Au4Cu [C2/m, No. 12], (001) surface plane, 17.5 Å thick / DFT-LDA (remark: doubtful: it includes the strain energy of another functional's geometry) / E_surf 1.19 J/m2; vs expt.: Cu0.2Au0.8 (alloy): mean surface energy = 1.14 J/m² (1123 K)